BaNi3P2 (space group C2/m) | PBEsol | N(E) within ~0.4 eV of EF: 0.660 states/eV per atom | G_VRH: 47.34 GPa | Young's modulus (Voigt–Reuss–Hill average): 121.4 GPa | isotropic Poisson ratio (VRH): 0.282 | longitudinal acoustic velocity (polycrystalline average): 4.890 km s⁻¹ | shear sound speed (polycrystalline): 2.695 km s⁻¹
ThPtAl (space group P31m) | r2SCAN+SOC | N(E) within ~0.4 eV of EF: 0.443 states/eV per atom
inverse trirutile WV2O6, Ta-for-W substitution (Ta_{W}), 1 in 4 | r2SCAN | N(E) within ~0.4 eV of EF: 0.295 states/eV per atom | spin polarization near the Fermi level: 98.88 % | net spin magnetization integrated over the cell: 15 μB | highest spin magnetic moment among all atomic sites: 1.569 μB
CsCl-type ruthenium monoaluminide, Hf-for-Al substitution (Hf_{Al}), 1 in 16 | HSE06 | N(E) within ~0.4 eV of EF: 0.600 states/eV per atom